Calculated properties

When Pt3TcO6 [Cmmm, No. 65] (+1.5% biaxial strain parallel to (010)) is calculated with r2SCAN, the electronic density of states near the Fermi level (within about 0.2 eV) is 0.297 states/eV per atom, the total energy per atom referenced to zero strain is 6.219 meV atom⁻¹ and the mean in-plane normal stress in the tension-positive convention is 5.936 GPa.

We ran MS1 on TaCaBa2O6 [C2/m, No. 12] (+0.5% biaxial strain parallel to (001)) and found that its electronic density of states near the Fermi level (within about 0.2 eV) is 0.933 states/eV per atom, its total energy per atom referenced to zero strain is 0.301 meV atom⁻¹ and its mean in-plane normal stress in the tension-positive convention is 0.809 GPa.

We ran r2SCAN on Pt3ReSc2Si4 [P-4m2, No. 115] and found that its electronic density of states near the Fermi level (within about 0.2 eV) is 0.383 states/eV per atom.

We ran PBEsol+SOC on LaCuO3 [Pm-3m] and found that its electronic density of states near the Fermi level (within about 0.2 eV) is 0.225 states/eV per atom.

When Cu8SnGe [P422] (+0.5% uniaxial strain along [110]) is calculated with HSE06, the electronic density of states near the Fermi level (within about 0.2 eV) is 0.170 states/eV per atom, the total energy per atom referenced to zero strain is 0.110 meV atom⁻¹ and the longitudinal stress in uniaxial tension (+) or compression (−) is 0.555 GPa.

When Au5W [Cmmm, No. 65] is calculated with HISS, the electronic density of states near the Fermi level (within about 0.2 eV) is 0.403 states/eV per atom.

We ran r2SCAN on InNi2Np2 [P4/mbm, No. 127] (remark: not the ground state) and found that its electronic density of states near the Fermi level (within about 0.2 eV) is 1.048 states/eV per atom, its spin polarization near EF is 44.34 % and its maximum local spin moment is 3.666 μB.

When RuCuCe2Si2 [P-4m2, No. 115] ((001)-plane biaxial strain: +1.5%, cell clamped out of plane) is calculated with PBEsol (remark: doubtful), the electronic density of states near the Fermi level (within about 0.2 eV) is 2.463 states/eV per atom.

When La4AsTe3 [Cmmm, No. 65] is calculated with MN15-L, the electronic density of states near the Fermi level (within about 0.2 eV) is 0.479 states/eV per atom.

When Pd2Ti [I4/mmm, No. 139] is calculated with OFR2, the electronic density of states near the Fermi level (within about 0.2 eV) is 0.679 states/eV per atom and the average Fermi velocity is 3.296 10⁵ m/s.

When CuNiLa2Ge2 [P-6m2, No. 187] ((0001)-plane biaxial strain: +2%, cell clamped out of plane) is calculated with BEEF-vdW, the electronic density of states near the Fermi level (within about 0.2 eV) is 0.766 states/eV per atom.

When Mg2Hf2Ti [I4/mmm] is calculated with r2SCAN, the electronic density of states near the Fermi level (within about 0.2 eV) is 0.691 states/eV per atom.